Calculations on a surface Ir atom (bonded to 9 Ir, and to Si of the adsorbate; level with the adsorbate-free surface's top heavy atom; one of 2 alike) beside reacted SiBr4 (split into Br2Si (on Ir) and 2 × Br (on Ir)) on bare Ir(111) surface (coverage 0.98 per nm²) with r²SCAN on r²SCAN+rVV10 geometries (remark: other products may be lower) yield an Ir Bader charge (ground state) of -0.46 e and a final-state Bader charge of Ir, including the core-hole charge of -0.57 e.